Calculated properties

crystal	system	method	remark	net Bader charge on the molecule [e]	bond distance within the molecule [Å]	maximum host-atom displacement [Å]	strain energy E$_{strain}$ of the host glass [eV]
densified vitreous SiO$_2$	one H2 molecule, at rest in the lowest-energy site of one cell, centered 2.64 Å from the nearest atom of the pristine glass, shortest contact H–O 2.47 Å	r2SCAN+rVV10	the glass is a bond-switching model	0.00	0.745	0.07	0.01